r2SCAN+rVV10 with HSE06 band edges run on BaCaMgAsP (space group Cmc2_1), C(As) center finished: transition level ε(+1/0) measured from the VBM = 0.09 eV, transition level ε(+1/0) measured down from the CBM = 1.22 eV, transition level ε(0/-1) measured from the VBM = 0.82 eV, transition level ε(0/-1) measured down from the CBM = 0.50 eV